According to r²SCAN, PbO (lead monoxide) (Cmce) (remark: doubtful: it includes the strain energy of another functional's geometry) has a heat of formation of -1.3 eV per atom. Experiment gives PbO (β (yellow)) a formation enthalpy of -51.94 kcal/mol (298 K).